- Ru(CH2CHCHCH2)(CO)3* fragmentation step giving Ru(CH2CHCHCH2)(CO)2* + CO* on an Ru(0001) slab: RPBE//rev-vdW-DF2 (remark: this method puts whole depositions too far uphill) reaction energy (each species adsorbed separately) -0.37 eV
- tetragonal ZrO2 (P42/nmc) whose cation sites are 3.12% La and 3.12% Al and whose O sites are 1.56% vacant for charge compensation, stress-free, one quasi-random Zr30LaAlO63 cell: PBEsol (remark: the same calculation in r2SCAN+rVV10 missed its lab check) mean static permittivity (at fixed strain) 46.8, lowest principal static permittivity (at fixed strain) 22.9, middle principal static permittivity (at fixed strain) 51.7, highest principal static permittivity (at fixed strain) 65.8
- reaction 1/2 [RhCl(PF3)2]2(g) + 4/3 AlH3(N(CH3)3)(g) → RhAl(s) + 1/3 AlCl3(g) + 4/3 N(CH3)3(g) + 2 PF3(g) + 2 H2(g): CCSD(T) with measured sublimation enthalpies and rev-vdW-DF2's formation energy of the solid reaction enthalpy at 298 K -2.10 eV
- reduced-density amorphous InGaZnO4 (ρ = 4.75 g cm⁻³), Zn atom (neighbours O at 1.85, 1.96 and 2.03 Å; H at 1.71 Å; nearest metal Zn at 2.50 Å; 1.71 Å from the defect) at an O vacancy holding two H (charge 0; as two H on metals; the missing O was bonded to 1 In and 3 Zn; nearest metals Zn at 1.9 Å, In at 2.0 Å, Zn at 2.1 Å, Zn at 2.9 Å and Zn at 3.1 Å): r²SCAN (remark: such values missed their lab check; a learned potential made the glass) quadrupole coupling C_Q of ⁶⁷Zn -24.9 MHz, field-gradient asymmetry η 0.12
- a-In–Ga–Zn–O with cation ratio In:Ga:Zn = 3:1:1, O atom (neighbours Ga at 1.85 Å (which has 4 O), In at 2.09 Å (6 O), In at 2.10 Å (6 O)), defect-free, quenched sample 1: HSE06 ΔSCF on r²SCAN geometries (remark: not checked against measurements; a learned potential made the glass) core-level O 1s binding-energy shift (relative to its element's mean in the defect-free film) -0.35 eV
- a-SiO2 (4.1 OH/nm²), reaction O-[C4H12NSi]* + HfCl4 → O-HfCl3* + [C4H12NSi]Cl at a full inhibitor layer of bis(dimethylamino)dimethylsilane (bound by SiMe2(NMe2)2 + H* → SiC4H12N* + C2H7N; 2.1 per nm²), less one molecule per cell,, 1.45 nm² cell, gas at 10 Pa: transition-state theory on ωB97M-V//r²SCAN+rVV10 (remark: not checked against measurements; one patch of a glass that a learned potential made; the reference layer relaxed to a lower form; the slab has a lower form; with estimated vibrations) log10 of the net rate per site in s⁻¹, ignoring competing reactions (150 °C) -10.9, log10 of the net rate per site in s⁻¹, ignoring competing reactions (250 °C) -6.8, log10 of the net rate per site in s⁻¹, ignoring competing reactions (350 °C) -5.7
- Zr5CSb3 (space group P63/mcm), r2SCAN structure: LAK mean Fermi velocity 2.51 ×10⁵ m/s
- gaseous PhCF3, name: trifluoromethylbenzene: B2GP-PLYP-D3(BJ)//ωB97X-D3(BJ) vertical ionization energy 9.85 eV, adiabatic ionization energy 9.60 eV
- SiMe3F adsorbed on bare cubic TaN(100), distorted, coverage 0.65 per nm², reacted: split into SiC3H9 (on N) and F (on Ta), 1 Si-F bond opened: vdW-DF2 (remark: the same calculation in r2SCAN+rVV10 missed its lab check; the thin slab distorts; the surface is metastable, as it has a lower form; other products may be lower) reactive adsorption energy from the gas (negative if exothermic) -1.21 eV
- TiN(111) with a full NH adlayer extending the nitrogen sublattice, Hf atom (in C6H18HfN3; bonded to 3 N, and to 3 N of the surface) of the adsorbed product of the step N-H* + Hf(NMe2)4 → N-Hf(NMe2)3* + HNMe2, coverage 1.08 per nm²: RPBE ΔSCF on r²SCAN+rVV10 geometries (remark: its lab check passed, but had no case like this; an idealized termination; its calibration, in a metal, may not carry over; the product may have lower forms; less sure for a transition metal in a compound) core-level Hf 4f7/2 binding energy (from the Fermi level, calibrated to one measured line) 15.42 eV
- outdiffusion of fluorine at the CoSi2(111) surface with Si termination, 2.0 F atoms/nm², from its most stable site 2.58 to 5.16 Å deep to that up to 2.58 Å deep: r²SCAN+rVV10 + harmonic transition-state theory on rescaled rev-vdW-DF2 geometries and vibrations (remark: not checked against measurements; the thin clean slab is slightly more stable with its upper planes slid) log10 of the rate constant in s⁻¹ (200 °C) 7.4, log10 of the rate constant in s⁻¹ (300 °C) 8.4, log10 of the rate constant in s⁻¹ (400 °C) 9.0
- amorphous In-Ga-Zn oxide (In:Ga:Zn = 2:1:2), In atom (bonded to 5 O at 2.10 to 2.28 Å), defect-free, quenched sample 2: r²SCAN (remark: such values missed their lab check, which had only other elements; a learned potential made the glass) quadrupole coupling C_Q of ¹¹⁵In -175 MHz, field-gradient asymmetry η 0.74
- gas-phase dissociative ionization e⁻ + CH2C≡CH → CH2C + CH⁺ + 2 e⁻, parent molecule: propargyl radical: ωB97M-V//ωB97X-D3(BJ) (remark: not checked against measurements) thermochemical threshold energy at 0 K 17.29 eV
- the reaction CHCHCH* → CHCHC* + H* on Ni-terminated δ-Ni2Si(100) (axes b < a < c): rev-vdW-DF2 C-H distance in the transition state (breaking bond) 1.74 Å, magnitude of the transition state's imaginary frequency (rigid slab) 608 cm-1, net Bader charge on the adsorbate in the transition state -1.29 e, zero-point correction to the forward barrier -0.15 eV
- CH3C(O)O* + O* → CH2C(O)O* + OH* step on the (111) surface of Mo: RPBE//rev-vdW-DF2 (remark: not checked against measurements) reaction energy (each species adsorbed separately) 0.27 eV
- gaseous 1,3-diisopropyltriazene (Htriaz), C atom (bonded to H, N and 2 C; C-N 1.47 Å, C-C 1.52 Å), isolated molecule: r²SCAN+rVV10 bond length C-H 1.10 Å